[r²SCAN+rVV10] ordered Bi₂Se₀.₅Te₂.₅ (space group R3̄m), +1.6% uniaxial strain along [1-100], other dimensions held: E_strain = 1.943 meV per atom, uniaxial normal stress (compression negative) = 1.134 GPa
[DD-RSH-CAM] Zn₃S₂Te (space group I4̄m2), -1.5% uniaxial strain along [001]: theoretical band gap = 2.55 eV
[MACE-MPA-0 (machine-learned potential)] TaVSn (space group Imma), on the lattice of TaVGa: lowest optical phonon frequency at Γ (imaginary shown as negative) = 44.39 1/cm
[PET-OMAD-S (machine-learned potential)] BeCu₂PbSe₄ (space group I4̄2m): V/N = 21.6 A^3/atom
[PBEsol+SOC] SrMgAl₂Ge₂ (space group P3̄m1) (remark: doubtful: it includes the strain energy of another functional's geometry): formation energy per atom = -0.30 eV atom⁻¹
[HSE06] HfTiZrPd (space group P4mm) (remark: doubtful: it includes the strain energy of another functional's geometry): formation energy per atom = -0.32 eV atom⁻¹
[SG4] Sr₂PtO₄ (space group Cmmm), on the lattice of Ca2PtO4: theoretical minimum direct band gap = 1.051 eV
[PBEsol] Mg4Se3Te (space group Cm), +1% uniaxial strain along [010]: E_strain = 0.311 meV per atom, uniaxial normal stress (compression negative) = 0.370 GPa